LiTa2S4 [P-3m1] by optB88-vdW → DOS within ~0.2 eV of EF 0.389 states/eV per atom
Co [Fm-3m], (110) surface, 5.0 Å film by GGA-PBE → DOS within ~0.2 eV of EF 1.223 states/eV per atom, spin polarisation in the vicinity of the Fermi level -71.44 %, maximum site-projected spin moment 1.861 Bohr magnetons
AgCuIn4 [Cmme], (110) face, 4.7-Å-thick slab by optB88-vdW (remark: doubtful) → DOS within ~0.2 eV of EF 0.477 states/eV per atom
rock-salt YSb [Fm-3m], (001) surface, 9.2 Å film by r²SCAN+rVV10 → DOS within ~0.2 eV of EF 0.084 states/eV per atom